1. monoclinic Al8P3As4Sb (Pm, no. 6), neutral point defect Vac_Sb, 64-atom supercell, elemental reference states: PET-OMat-S (machine-learned potential) E_f 2.19 eV